chlorinated rutile TiO2(110), with 2.6 terminal Cl and 2.6 bridging Cl per nm², Br atom (bonded to Ti of the surface; accepting an H bond from O) of reacted HBr (split into Br (on Ti) and H (on O)), adsorbed at a surface density of 0.87 × 10¹⁴ per cm² / r2SCAN ΔSCF on r2SCAN+rVV10 geometries (remark: not checked against measurements; other products may be lower) / core-level Br 3d5/2 binding-energy shift (relative to Br bonded to H in gaseous HBr) -2.95 eV / initial-state part of the Br 3d5/2 shift (relative to Br bonded to H in gaseous HBr) 0.00 eV / final-state (screening) part of the Br 3d5/2 shift (relative to Br bonded to H in gaseous HBr) -2.95 eV
(111)-oriented silicon with its outermost atoms capped 1:1 by OH, Br atom (no bond to the surface; accepting 3 H bonds from O) of reacted HBr (split into Br (with no bond to the surface) and H (on O)), adsorbed at a surface density of 0.87 × 10¹⁴ per cm² / r2SCAN ΔSCF on r2SCAN+rVV10 geometries (remark: not checked against measurements; an idealized termination; other products may be lower) / core-level Br 3d5/2 binding-energy shift (relative to Br bonded to H in gaseous HBr) -4.47 eV / initial-state part of the Br 3d5/2 shift (relative to Br bonded to H in gaseous HBr) -2.07 eV / final-state (screening) part of the Br 3d5/2 shift (relative to Br bonded to H in gaseous HBr) -2.40 eV
clean Ir(111) surface, Br atom (bonded to Ti) of intact adsorbed TiBr4, adsorbed at a surface density of 0.98 × 10¹⁴ per cm² / PBEsol ΔSCF on r2SCAN+rVV10 geometries (remark: not checked against measurements) / core-level Br 3d5/2 binding-energy shift (relative to Br bonded to Ti in gaseous TiBr4, after adding the adsorbate-free surface's work function) -2.24 eV
hydroxyl-covered MgO(111) bearing 13.1 bridge-bonded OH per nm², Br atom (no bond to the surface; accepting 3 H bonds from O) of reacted HBr (split into Br (with no bond to the surface) and H (on O)), adsorbed at a surface density of 1.09 × 10¹⁴ per cm² / PBEsol ΔSCF on r2SCAN+rVV10 geometries (remark: not checked against measurements; other products may be lower) / core-level Br 3d5/2 binding-energy shift (relative to Br bonded to H in gaseous HBr) -6.46 eV
bare CoSi2(111), ending in a Si-Co-Si trilayer, Br atom (bonded to Si and Co of the surface) of reacted TiBr4 (split into Br3Ti (on Co and Si) and Br (on Co and Si)), coverage 0.91 per nm² / PBEsol ΔSCF on r2SCAN+rVV10 geometries (remark: not checked against measurements; other products may be lower) / core-level Br 3d5/2 binding-energy shift (relative to Br bonded to Ti in gaseous TiBr4, after adding the adsorbate-free surface's work function) -1.64 eV
AlN(10-10) with 1 ML of OH on Al and 1 ML of H on N (1 ML = one per top-layer atom of that element), Br atom (no bond to the surface; accepting 2 H bonds from N, accepting 2 H bonds from O) of reacted HBr (split into Br (with no bond to the surface) and H (on O)), adsorbed at a surface density of 1.08 × 10¹⁴ per cm² / PBEsol ΔSCF on r2SCAN+rVV10 geometries (remark: not checked against measurements; the surface is metastable, as it has a lower form; other products may be lower) / core-level Br 3d5/2 binding-energy shift (relative to Br bonded to H in gaseous HBr) -4.37 eV